{"formula": "Sc6CuTeSe", "sg": "P-6", "xc": "r2SCAN", "transverse speed of sound in a polycrystal [km/s]": 3.180, "elastic Debye temperature [K]": 381.4}
{"formula": "KRbZrCl4Br2", "sg": "I-4", "xc": "MACE-MPA-0 (machine-learned potential)", "transverse speed of sound in a polycrystal [km/s]": 1.009, "elastic Debye temperature [K]": 103.2}
{"formula": "Ba3SrV2O8", "sg": "Amm2", "xc": "PET-OMat-S (machine-learned potential)", "transverse speed of sound in a polycrystal [km/s]": 3.019, "elastic Debye temperature [K]": 402.1}
{"formula": "YBiO4", "sg": "P2/c", "xc": "PBEsol", "transverse speed of sound in a polycrystal [km/s]": 2.443, "elastic Debye temperature [K]": 347.5}
{"formula": "Cu2Hg4Al2TeSe7", "sg": "Pm", "xc": "PET-OMat-S (machine-learned potential)", "transverse speed of sound in a polycrystal [km/s]": 1.693, "elastic Debye temperature [K]": 188.7}
{"formula": "Mg2CrFeAl2O8", "sg": "Imm2", "xc": "rigid-ion Morse (force field)", "remark": "not the ground state", "transverse speed of sound in a polycrystal [km/s]": 3.942, "elastic Debye temperature [K]": 619.7}
{"formula": "Sr3Mg2Cd2La", "sg": "I4mm", "xc": "PET-MAD-S 1.6 (machine-learned potential)", "transverse speed of sound in a polycrystal [km/s]": 1.874, "elastic Debye temperature [K]": 192.5}
{"formula": "HfTi3Rh4Si4", "sg": "Pm", "xc": "r2SCAN", "transverse speed of sound in a polycrystal [km/s]": 3.558, "elastic Debye temperature [K]": 482.4}
{"formula": "PdCu2Ag6", "sg": "Immm", "xc": "MACE-MPA-0 (machine-learned potential)", "transverse speed of sound in a polycrystal [km/s]": 1.772, "elastic Debye temperature [K]": 233.6}
{"formula": "Na6TeSeH2", "sg": "Fm-3m", "xc": "MACE-MPA-0 (machine-learned potential)", "transverse speed of sound in a polycrystal [km/s]": 2.588, "elastic Debye temperature [K]": 311.6}
{"formula": "BaSrLa2CoTe2O12", "sg": "R3", "xc": "MACE-MPA-0 (machine-learned potential)", "transverse speed of sound in a polycrystal [km/s]": 2.576, "elastic Debye temperature [K]": 357.1}
{"formula": "HfZr3Al2", "sg": "P-3m1", "xc": "r2SCAN", "transverse speed of sound in a polycrystal [km/s]": 2.970, "elastic Debye temperature [K]": 360.3}
{"formula": "Ga6P5As", "sg": "P31m", "xc": "PBEsol", "transverse speed of sound in a polycrystal [km/s]": 3.402, "elastic Debye temperature [K]": 410.7}
{"formula": "Sc4FeCoSi2Ge2", "sg": "Cm", "xc": "r2SCAN", "transverse speed of sound in a polycrystal [km/s]": 4.010, "elastic Debye temperature [K]": 520.4}
{"formula": "TaNb3W3", "sg": "Cmcm", "xc": "PET-MAD-S 1.6 (machine-learned potential)", "transverse speed of sound in a polycrystal [km/s]": 2.055, "elastic Debye temperature [K]": 266.1}
{"formula": "BaSr2Ag12", "sg": "Fmmm", "xc": "MACE-MPA-0 (machine-learned potential)", "transverse speed of sound in a polycrystal [km/s]": 1.146, "elastic Debye temperature [K]": 132.2}
{"formula": "CuAuB2S4", "sg": "P1", "xc": "r2SCAN", "transverse speed of sound in a polycrystal [km/s]": 2.572, "elastic Debye temperature [K]": 331.9}
{"formula": "BaAlInPo4", "sg": "I222", "xc": "PET-MAD-S 1.6 (machine-learned potential)", "transverse speed of sound in a polycrystal [km/s]": 1.311, "elastic Debye temperature [K]": 127.4}
{"formula": "MoFe4", "sg": "I4/m", "xc": "PBEsol", "transverse speed of sound in a polycrystal [km/s]": 3.300, "elastic Debye temperature [K]": 482.8}
{"formula": "PdPt3Se8", "sg": "R-3", "xc": "MACE-MPA-0 (machine-learned potential)", "transverse speed of sound in a polycrystal [km/s]": 1.785, "elastic Debye temperature [K]": 220.0}
{"formula": "Ca3Sb2P", "sg": "P63", "xc": "PET-OMat-S (machine-learned potential)", "transverse speed of sound in a polycrystal [km/s]": 2.297, "elastic Debye temperature [K]": 245.4}
{"formula": "Au3TaSe3S", "sg": "R3m", "xc": "r2SCAN", "transverse speed of sound in a polycrystal [km/s]": 1.474, "elastic Debye temperature [K]": 162.1}
{"formula": "Hf2Ta6Si3Ge", "sg": "C2", "xc": "SevenNet-0 (machine-learned potential)", "transverse speed of sound in a polycrystal [km/s]": 1.978, "elastic Debye temperature [K]": 258.3}
{"formula": "Cd4O2TeSe", "sg": "I-4", "xc": "PBEsol", "transverse speed of sound in a polycrystal [km/s]": 1.478, "elastic Debye temperature [K]": 176.9}
{"formula": "Co4Hf2SiGe3", "sg": "Amm2", "xc": "SevenNet-l3i5 (machine-learned potential)", "transverse speed of sound in a polycrystal [km/s]": 2.019, "elastic Debye temperature [K]": 279.8}
{"formula": "Cs2YbBrCl3", "sg": "Immm", "xc": "PBEsol", "transverse speed of sound in a polycrystal [km/s]": 1.464, "elastic Debye temperature [K]": 148.2}
{"formula": "V8Co3Pd9", "sg": "Cm", "xc": "PET-OMat-S (machine-learned potential)", "transverse speed of sound in a polycrystal [km/s]": 2.504, "elastic Debye temperature [K]": 348.8}
{"formula": "Mn4CuAl5", "sg": "P4/mmm", "xc": "r2SCAN", "transverse speed of sound in a polycrystal [km/s]": 3.936, "elastic Debye temperature [K]": 546.2}
{"formula": "In6Te3SeS4", "sg": "P1", "xc": "PET-OMat-S (machine-learned potential)", "transverse speed of sound in a polycrystal [km/s]": 1.798, "elastic Debye temperature [K]": 199.1}
{"formula": "In2Al2PSbAs2", "sg": "Cmm2", "xc": "HSE06", "transverse speed of sound in a polycrystal [km/s]": 2.753, "elastic Debye temperature [K]": 306.8}
{"formula": "Ni8SiGe7", "sg": "R3", "xc": "PET-OMat-S (machine-learned potential)", "transverse speed of sound in a polycrystal [km/s]": 1.765, "elastic Debye temperature [K]": 253.6}
{"formula": "Ag2In2STe2Se", "sg": "C2", "xc": "PET-OMat-S (machine-learned potential)", "transverse speed of sound in a polycrystal [km/s]": 1.573, "elastic Debye temperature [K]": 167.8}